Simulation summary

| Formula | Space group | Case | Theory | Remark | Result |
|---|---|---|---|---|---|
| corundum (alumina) | - | Cl<sub>O</sub>-Ge<sub>Al</sub> associate, charge +1, spin 1/2, about C1 symmetry, nucleus: O with 3 Al at 1.86 to 1.98 Å and 1 Ge at 1.95 Å, 1.95 Å from the atom with the most spin | DD-PBE0 on HSE06 geometries | this charge is never the stable one | Fermi contact hyperfine coupling a<sub>iso</sub> of ¹⁷O -116 MHz; electron–nuclear dipolar coupling constant T for ¹⁷O (A∥ = A<sub>iso</sub> + 2T) -20.1 MHz; atomic spin population (Voronoi partitioning) 0.117 electrons |
| rutile titanium dioxide | - | Au<sub>Ti</sub> center, net spin 0 μB at charge +1 and 1 μB at charge 0 | DD-r²SCAN | one charge is never the lowest (negative U); depends on the cell's size; a lower state was found; such values missed their lab check | vertical emission energy for radiative capture of an electron by the defect in charge state +1 0.68 eV; vertical optical ionization energy, electron to the conduction band, initial charge state 0 2.73 eV |
| protonolysis reaction TiBr<sub>4</sub>(g) + CH<sub>3</sub>SH(g) → Ti(CH<sub>3</sub>S)Br<sub>3</sub>(g) + HBr(g) | - | - | ωB97X-D3(BJ) | - | change in entropy from reactants to products at 298 K and 1 bar 3.3 J/(mol K); zero-point energy difference (products minus reactants) -5.3 kJ/mol |
| bixbyite In2O3 | Ia-3 | vacancy of In next to a vacancy of O, on the In site with 6 O neighbours at a mean 2.19 Å, net spin 1 μB at charge 0 and 0 μB at charge -1 | HSE06 | one charge is never the lowest (negative U) | generalised configuration coordinate offset ΔQ between the 0 and -1 charge states 3.18 amu^½ Å; ΔR<sub>max</sub> between charge states 0 and -1 0.16 Å |
| MoO(CH<sub>3</sub>)<sub>4</sub>···Al(CH<sub>3</sub>)<sub>2</sub>Cl product complex formed by gas-phase ligand exchange between MoO(CH<sub>3</sub>)<sub>3</sub>Cl and Al(CH<sub>3</sub>)<sub>3</sub> | - | singlet | ωB97X-D3(BJ) (ωB97X-V for some structures) | - | ΔS with respect to the free reactants at 298 K and 1 bar -189.4 J/(mol K) |
| polar Pca2₁ phase of Hf<sub>0.5</sub>Zr<sub>0.5</sub>O<sub>2</sub> with 9.38 cat.% Y and 9.38 cat.% V | - | stress-free, one quasi-random Hf13Zr13Y3V3O64 cell, uniform polarization reversal through the tetragonal structure | LDA | the same calculation in r2SCAN+rVV10 missed its lab check; the polar phase is strongly distorted; real films switch at far lower fields | intrinsic coercive field from the maximum slope of the switching path, forward 12.5 MV/cm; backward intrinsic coercive field (maximum-slope estimate from the switching path) 10.5 MV/cm |
| a-InGaZnO (In:Ga:Zn = 2:1:3) | - | Zn atom (bonded to 4 O; to 5 O without the defect; 3.58 Å from the defect) at interstitial H (charge +1; as a hydroxyl; nearest metals Zn at 2.4 Å, Ga at 2.4 Å, In at 2.4 Å, Zn at 2.6 Å and In at 2.7 Å) | LAK on r²SCAN geometries | such values missed their lab check; a learned potential made the glass; includes a lasting rearrangement of the glass | C_Q(⁶⁷Zn) 26.1 MHz |
| ordered Hf<sub>0.5</sub>Zr<sub>0.5</sub>O<sub>2</sub> | Pc, No. 7 | La<sub>Hf</sub>-Y<sub>Hf</sub> associate, polar orthorhombic phase, Hf and Zr in alternate (001) planes, charge -1, spin 1/2, about C1 symmetry, nucleus: La with 8 O at 2.29 to 2.98 Å, part of the defect, 2.29 Å from the atom with the most spin | DD-PBE0 on HSE06 geometries | this charge is never the stable one; the isotropic part lacks core polarization | ¹³⁹La Fermi contact hyperfine coupling 127 MHz; ¹³⁹La dipolar hyperfine term A<sub>dip</sub> (A∥ = A<sub>iso</sub> + 2A_dip) 53.1 MHz |
| amorphous Ga-Zn oxide (Ga:Zn = 1:2) | - | Ga atom (with a share of the trapped electrons; neighbours O at 1.90, 1.91 and 1.94 Å; nearest metal Zn at 2.44 Å; 2.34 Å from the defect) at interstitial H (charge -1; as a hydroxyl; nearest metals Ga at 2.3 Å, Ga at 2.5 Å, Ga at 2.5 Å, Zn at 3.0 Å and Zn at 3.5 Å) | LAK on r²SCAN geometries | such values missed their lab check; a learned potential made the glass; metals trap two of the electrons, and in HSE06 such forms are almost never as stable as charge +1 | gallium-71 quadrupolar coupling C_Q -25.2 MHz; quadrupole asymmetry parameter η 0.32 |
| clean (110) surface of tungsten | - | C atom (in CF; bonded to F, and to 4 W of the surface) of reacted CF2 (split into CF (on W) and F (on W)), coverage 0.88 per nm² | r²SCAN+rVV10 | other products may be lower | bond distance R(C–F) 1.36 Å; minimum C–W bond distance to the substrate 2.09 Å; longest C–W(surf) bond length 2.51 Å; z − z(top heavy atom of the adsorbate-free surface) 1.3 Å |
| bare, unpassivated (001) surface of the C54 polymorph of TiSi<sub>2</sub> | - | surface Ti atom (bonded to 8 Si, and to F of the adsorbate; 0.2 Å above the adsorbate-free surface's top heavy atom) beside reacted CF (split into C (on Si and Ti) and F (on Ti)), coverage 0.64 per nm² | r²SCAN+rVV10 | the thin slab distorts; the surface is metastable, as it has a lower form; other products may be lower | length of the shortest titanium–silicon bond 2.68 Å; largest bond length d(Ti–Si) 2.93 Å; distance from surface Ti to the bonded F atom of the adsorbate 1.80 Å |
| Ru (ruthenium) | Fm-3m, No. 225 | under a constant hydrostatic pressure of 4 GPa, in tension along [100], other stresses relaxed, stress and strain counted from the hydrostatic state | r2SCAN | past the first instability in r2SCAN | dilatation at 22.5% applied strain in tension 10.5 %; dilatation at 25% applied strain in tension 11.6 %; dilatation at 27.5% applied strain in tension 12.8 %; dilatation at 30% applied strain in tension 14.0 %; dilatation at 32.5% applied strain in tension 15.1 % |
| O vacancy with added H near the amorphous SiO<sub>2</sub>/amorphous InGaZnO<sub>4</sub> interface | - | 5.6 Å into the amorphous SiO2 from interface 2 | HSE06 | one site in one model; the passivant doesn't stay bonded at the defect; not checked against measurements | ΔE of the passivation reaction with H<sub>2</sub> molecules as reference, E<sub>F</sub> = midgap of a-InGaZnO<sub>4</sub> (ΔE < 0 exothermic) -0.20 eV |
| wurtzite gallium nitride | - | In<sub>Ga</sub>-v<sub>N</sub> associate, charge 0, spin 1/2, about Cs symmetry, nucleus: Ga with 4 N at 1.93 to 1.95 Å, 3.14 Å from the atom with the most spin | r²SCAN on HSE06 geometries | the isotropic part lacks core polarization; in a test radical the isotropic part was over 25% off the all-electron value | gallium-69 contact hyperfine constant 81.3 MHz; ⁶⁹Ga anisotropic hyperfine parameter b (A∥ = a + 2b) 5.18 MHz |
| the aqueous oxidation of the Si-Ge bond of SiH(GeH3)2-GeH3 (a cluster model of SiGe) by peracetic acid with HF | - | 3 further explicit waters, etchant at 1 mol/L, its parts already together, one-step oxidation | ωB97M-V/C-PCM//B3LYP-D4 | this method missed its lab check; ωB97M-V's barriers for Ge and SiGe are far above those from measured etch rates | free energy of activation ΔG<sub>act</sub> (25 °C, max. rise from reactants or any prior minimum) 129.9 kJ/mol; log10(k<sub>Eyring</sub>/s⁻¹) per bond at 25 °C with 1 mol/L pre-associated etchant -10.0 |
| AbC BcA-stacked PtSSe/SnS<sub>2</sub> heterobilayer with PtSSe on top, ordered S-Pt-Se from the bottom | - | sites lettered from the bottom, anions in capitals, strained to a common lattice | rev-vdW-DF2 | not checked against measurements | calculated bandgap 0.8 eV |
| NiSi<sub>2</sub> (nickel disilicide) | Fm-3m, No. 225 | Co<sub>i</sub> center | optB86b-vdW on r²SCAN geometries | not checked against measurements; it pushes an atom of Ni off its site | Co defect formation energy (reference: elemental bulk Co) 0.15 eV |
| the reaction SiF4* → SiF3* + F* on Si-terminated tetragonal WSi2(112) precovered with 9.6 F per nm² | - | 1.24 nm² cell | optB88-vdW//rev-vdW-DF2 | the same calculation in rev-vdW-DF2 missed its lab check on clean surfaces' barriers; the surface itself rearranges; may include a further rebuilding of the surface | E<sub>TS</sub> − E<sub>IS</sub>, with the adsorbed reactant as initial state 2.24 eV; E<sub>a</sub>,app (from the gas-phase reactant) 1.81 eV; E<sub>TS</sub>(covered) − E<sub>TS</sub>(clean), both relative to the gas phase 1.20 eV |
| uncoated wurtzite-phase ZnO (10-10) | - | ordered monolayer of the alcohol C12H26O (R-OH → RO* + H*, R = dodecyl, H* on a surface anion), 2.98 molecules per nm², 1 per cell | r²SCAN+rVV10 on rev-vdW-DF2 geometries | this kind of calculation missed its lab check; such changes were mostly too negative | vacuum level shift ΔE<sub>vac</sub> on coating, excluding band bending -0.72 eV |
| bare, unpassivated (-111) surface of the monoclinic polymorph of HfO<sub>2</sub> | - | C atom (bonded to 3 H and N; one of 3 alike) of intact adsorbed NMe3, coverage 0.76 per nm² | r²SCAN ΔSCF on r²SCAN+rVV10 geometries | its lab check passed, but had no case like this | C 1s core-level binding energy (CLBE, from the surface's pre-adsorption vacuum level, aligned to one measured peak) 291.26 eV |
| reaction MoO<sub>2</sub>I<sub>2</sub>* + Zn* → MoO<sub>2</sub>I* + ZnI* on Mo(110) precovered with 14.3 Zn per nm² | - | 1.12 nm² cell | optB88-vdW//rev-vdW-DF2 | the same calculation in rev-vdW-DF2 missed its lab check on clean surfaces' barriers; an adsorbed state may be short-lived; it may split as it lands; no saddle, as the path falls straight to the products | energy of the highest point on the proposed path relative to the reactants adsorbed separately 0.01 eV |
| a Ge vacancy near the interface of Al2O3 on Ge(001) | - | 7.6 Å into the Ge from interface 1, the upper (001) face of Ge against Al2O3, at a site bonded to 4 Ge, Fermi level at the VBM of Ge, against Ge | r2SCAN | one site in one model; a nearby site is lower; a lower state of another sort isn't counted; not converged with the cell's size; not checked against measurements | formation energy (q = -3) 2.82 eV |
| HfB<sub>2</sub> (hafnium diboride) | P6/mmm, No. 191 | vacancy-mediated migration of cobalt, on Hf's site, paired with a vacancy of Hf | r2SCAN | this method missed its lab check; may not be converged with the cell's size; an upper bound | activation energy of diffusion at a fixed vacancy concentration 4.78 eV |
| gaseous Hf(CH3CH(CH3)O)F3 | - | - | ωB97X-D3(BJ) | - | permanent electric dipole moment (μ) 3.36 D |
| process SiF<sub>3</sub>(AsH<sub>2</sub>) + H<sub>2</sub>O<sub>2</sub> → SiF<sub>3</sub>(OAsH<sub>2</sub>) + H<sub>2</sub>O in the aqueous phase | - | undissociated molecules at 1 mol/L in pure water, no explicit solvent | ωB97M-V/C-PCM//B3LYP-D4 | checked against only a few measurements | reaction free energy at 25 °C -385.3 kJ/mol |
| surface reaction SiF(ads) → F(ads) + Si(ads) on Ir(100) | - | - | optB88-vdW//rev-vdW-DF2 | the same calculation in rev-vdW-DF2 missed its lab check | E<sub>TS</sub> − E<sub>IS</sub>, with the adsorbed reactant as initial state 2.30 eV |
| amorphous indium zinc oxide with an atomic In:Zn ratio of 2:1 | - | In atom (bonded to 6 O; 3.47 Å from the defect) at interstitial H (charge -1; as H on metal; nearest metals In at 1.8 Å, In at 2.0 Å, Zn at 2.9 Å, Zn at 3.1 Å and In at 3.4 Å) | LAK on r²SCAN geometries | such values missed their lab check, which had only other elements; a learned potential made the glass; usually not the lowest form at this charge; the sign means little, as η is near 1 | quadrupole coupling constant C_Q of ¹¹⁵In -213 MHz |
| slab of Pca2_1 Hf<sub>0.5</sub>Zr<sub>0.5</sub>O<sub>2</sub>(001) in contact on both sides with the Si face of short-circuited CoSi<sub>2</sub>(001) electrodes | - | 8 cation planes thick, ordered alloy, fluorite-type CoSi2 strained to fit the film, abrupt single-domain model, polarization counted from cubic fluorite, with 1/2 O removed for each outermost cation at its top interface, polarized toward the top interface | RPBE on r²SCAN+rVV10 geometries | not checked against measurements; the electrode is strained by up to 5.1% | internal electric field along the film normal (positive along the polarization) -1.0 MV/cm |
| amorphous gallium zinc oxide with an atomic Ga:Zn ratio of 2:1 | - | O atom (bonded to 2 Ga and 1 Zn; 1.87 Å from the defect) at interstitial H (charge -1; as a hydroxyl; nearest metals Ga at 2.4 Å, Zn at 2.5 Å, Zn at 2.6 Å, Zn at 2.6 Å and Ga at 2.7 Å) | LAK on r²SCAN geometries | such values missed their lab check; a learned potential made the glass; metals trap two of the electrons; includes a lasting rearrangement of the glass | nuclear quadrupole coupling constant C_Q of ¹⁷O 4.82 MHz |
| SiC (silicon carbide) | P6<sub>3</sub>mc, No. 186 | recoil event initiated on the carbon sublattice, 4H polytype, on one of the polytype's inequivalent sites, bonded to 4 Si, 192-atom cell at 0 K, kicked about 3° off [000-1], 3° from pointing at a bonded neighbour, on a line that passes 0.1 Å from the Si atom 1.9 Å ahead, one trajectory after a recoil of 97.2 eV | r²SCAN molecular dynamics | - | number of carbon vacancies remaining 1; number of silicon vacancies remaining 0.00; final N<sub>int</sub> + N<sub>off</sub>-site + N<sub>antisite</sub> 4; number of atoms that replaced another atom of the same element 1; final displacement of the primary knock-on atom 2.3 Å |
| gadolinium substituted for hafnium at the head-to-tail 90° domain wall on the (011) plane of Hf<sub>0.5</sub>Zr<sub>0.5</sub>O<sub>2</sub> (space group Pca2_1) | - | a twin that exchanges b and c, by the operation (a,c,b), cations ordered in planes that alternate along a, charge -1, defect at (0, 0, 0) of the non-polar parent's cell, one defect per 75 Å² of wall, wall moving with oxygen staying in its cation tetrahedron | PBEsol on r²SCAN+rVV10 geometries | not checked against measurements; the periodic cell distorts the wall's potential step; the wall slides freely from some places; uncorrected for its images' field, which can attract the wall | overall DW propagation barrier across the defect site (easier direction) 0.262 eV; highest overall energy barrier for domain-wall motion past the defect in the harder direction 0.329 eV |
| surface reaction AlH(ads) → Al(ads) + H(ads) on Ni(111) | - | - | harmonic transition-state theory on optB88-vdW//rev-vdW-DF2 | the same calculation in rev-vdW-DF2 missed its lab check on barriers; the saddle is mainly another motion than the bond's breaking | log10 of the forward rate coefficient in s⁻¹ at 200 °C 5.2; log10 of the forward rate coefficient in s⁻¹ at 300 °C 6.5; log10 of the forward rate coefficient in s⁻¹ at 400 °C 7.5; log10 k<sub>b</sub> (s⁻¹ per site, unit coverages) at 300 °C 6.3 |